{"formula": "LaNiGaSi", "sg": "Cmcm", "xc": "DFT (r2SCAN)", "lowest zone-center optical phonon frequency (negative if imaginary) [1/cm]": 78.44}
{"formula": "Mg2CaBN3", "sg": "P63/mmc", "xc": "PET-OMAD-S (machine-learned potential)", "lowest zone-center optical phonon frequency (negative if imaginary) [1/cm]": 30.27}
{"formula": "Mo5Ta3", "sg": "P4/mmm", "xc": "HSE12s", "lowest zone-center optical phonon frequency (negative if imaginary) [1/cm]": 59.79}
{"formula": "CrF4Pb", "sg": "C2/m", "xc": "DFT (PBEsol)", "lowest zone-center optical phonon frequency (negative if imaginary) [1/cm]": 85.18}
{"formula": "Zr2S3Se", "sg": "C2/m", "xc": "PET-MAD-S 1.6+D3(BJ) (machine-learned potential)", "lowest zone-center optical phonon frequency (negative if imaginary) [1/cm]": 52.88}
{"formula": "GaInLa4N2", "sg": "P-6m2", "xc": "MACE-MPA-0 (machine-learned potential)", "lowest zone-center optical phonon frequency (negative if imaginary) [1/cm]": 29.98}
{"formula": "BaK2O7Ta2", "sg": "I4/mmm", "xc": "SevenNet-0 (machine-learned potential)", "lowest zone-center optical phonon frequency (negative if imaginary) [1/cm]": 64.06}
{"formula": "ZrSi3C4", "sg": "Amm2", "xc": "MACE-MPA-0 (machine-learned potential)", "lowest zone-center optical phonon frequency (negative if imaginary) [1/cm]": 117.0}
{"formula": "CaPdSi2Ge", "sg": "I4mm", "xc": "SevenNet-0 (machine-learned potential)", "lowest zone-center optical phonon frequency (negative if imaginary) [1/cm]": 29.69}
{"formula": "C7H8Se", "sg": "P21", "case": "under 2 GPa", "xc": "rVV10", "lowest zone-center optical phonon frequency (negative if imaginary) [1/cm]": 47.03}
{"formula": "CdMgS4Zn2", "sg": "R3m", "xc": "PET-OMAD-S (machine-learned potential)", "lowest zone-center optical phonon frequency (negative if imaginary) [1/cm]": 41.93}
{"formula": "C3H5N3O8", "sg": "Cmc21", "case": "under 2 GPa", "xc": "rVV10", "lowest zone-center optical phonon frequency (negative if imaginary) [1/cm]": 32.21}